Calculated properties

ordered In₀.₅Al₀.₅BP₂ in No. 25 by r²SCAN -> a-axis lattice constant 3.536 Å, b lattice parameter 7.081 Å, c 5.382 Å
KPbIrH₆ in No. 156 by HSE -> calculated largest E_g near the Fermi energy 2.765 eV, calculated energy gap between occupied and unoccupied states 2.765 eV
Co₂Hf₃Si₄ in No. 12 by r²SCAN -> E_f -0.7 eV per atom
Mn₃Ga₂Al in No. 65, (100) surface, film thickness 7.6 Å by r²SCAN -> workfunction 4.5 eV
SrWF₅ in No. 15, niobium incorporated on the tungsten sublattice (NbW), substituted fraction x = 1/4 by GGA-PBEsol -> DOS near E_F (about ±0.4 eV) 0.809 states/eV per atom
MoCo₂Ni in No. 119 by MGGAC -> DOS near E_F (about ±0.4 eV) 0.668 states/eV per atom, spin polarization P close to the Fermi level 13.11 %, maximum local spin moment 1.589 Bohr magnetons
MgYTl, film with its surfaces parallel to the (101̄0) planes, about 13 Å thick, with aluminum in place of the outermost thallium by GGA-PBEsol -> workfunction 3.3 eV
InI₂ in No. 52 by r²SCAN -> E_f -0.8 eV per atom
HfZr2MoN4 in P3m1, Nb substituting for Hf, 1 in 4 by GAM -> DOS near E_F (about ±0.4 eV) 0.500 states/eV per atom
Fe₆PtPdNi₄ in No. 99, copper incorporated on the nickel sublattice (CuNi) (site 3 of 4), with 12.5% copper by r²SCAN -> DOS near E_F (about ±0.4 eV) 0.644 states/eV per atom, spin polarization P close to the Fermi level -55.61 %, cell spin magnetic moment 41.21 Bohr magnetons, maximum local spin moment 3.010 Bohr magnetons
Nb₂VMo in No. 216, (110) surface, film thickness 6.7 Å by r²SCAN -> γ_surf 2.5 J/m²
LuZnSn₂, film with its surfaces parallel to the (100) planes, about 8 Å thick, with scandium in place of the outermost lutetium by SG4 -> workfunction 4.0 eV
ZrTa₅Ir₂ in No. 115 by GGA-PBEsol -> DOS near E_F (about ±0.4 eV) 0.558 states/eV per atom, mixing energy relative to Zr₃Ir and Ta₃Ir in the Pm3̄n structure 17.45 meV atom⁻¹
UNi₄Zn in No. 216, magnesium incorporated on the zinc sublattice (MgZn), substituted fraction x = 1/4 by r²SCAN -> a-axis lattice constant 6.812 Å, avg. dopant–NN distance (16 neighbors) 2.862 Å, relative variation of the volume per atom 0.891 %
Rh₂S₃ in No. 60, (010) surface, film thickness 8.9 Å by r²SCAN -> E_vac − E_CBM 5.6 eV
alpha-Li₂O, (311) surface, film thickness 18.0 Å by DFT-LDA -> ionisation energy 4.6 eV
P₂WO₈, silicon incorporated on the phosphorus sublattice (SiP) in a sheet, substituted fraction x = 1/6 by HISS (remark: doubtful) -> ionisation energy 11.8 eV
ordered Zr₀.₅Ti₀.₅AsTe in No. 44, (100) surface, film thickness 5.4 Å by DFT-LDA (remark: doubtful: it includes the strain energy of another functional's geometry) -> γ_surf 1.2 J/m²
K₂AgCoH₆ in No. 164, (112̄0) surface, film thickness 11.2 Å by optB88-vdW -> ionisation energy 3.5 eV
ordered Ge₀.₈₇₅Si₀.₁₂₅ in No. 6, neutral germanium self-interstitial (Geᵢ), 64-atom simulation cell, Ge-rich chemical potentials by TPSS (remark: doubtful: it includes the strain energy of another functional's geometry) -> formation enthalpy 3.0 eV
Ra2ScPtO6 in Fm-3m, neutral Pt vacancy, 40-atom cell by GGA-PBEsol -> DOS near E_F (about ±0.4 eV) 0.687 states/eV per atom
La₂Ir₂RuNi in No. 12 by r²SCAN -> mean interatomic distance between ruthenium and its 6 nearest neighbouring atoms 2.697 Å, mean interatomic distance between iridium and its 6 nearest neighbouring atoms 2.700 Å
Ru₁₁Rh₃ in No. 156, gold incorporated on the ruthenium sublattice (AuRu) (site 5 of 11), with 3.03% gold by r2SCAN-L -> DOS near E_F (about ±0.4 eV) 0.989 states/eV per atom
Mg3Cd3S2Se4 in Cm, neutral Mg vacancy (site 2 of 3), 36-atom cell, from the pure elements by r²SCAN -> formation enthalpy 5.8 eV